Calculated properties

[r2SCAN meta-GGA] ScAuAl (Pnma): volume = 18.5 Å³ per atom
[r2SCAN meta-GGA] LaCoIn5 (P4/mmm): volume = 23.4 Å³ per atom
[r2SCAN+rVV10] Na2LiNbS4 (I-4): volume = 25.1 Å³ per atom
[GGA-PBE] La2Al (I4/mcm): volume = 30.0 Å³ per atom